Compound	Space group	System	Method	Average outward displacement of the defect's nearest neighbors [Å]	Largest displacement of a host atom [Å]
monoclinic Sn3GeSi6	Cm	neutral Sn vacancy (site 1 of 3), supercell of 30 atoms	r²SCAN	-0.178	0.471